Computed values

ZrPt2S2Se4 (P3m1)
functional: HISS
calculated Eg: 0.26 eV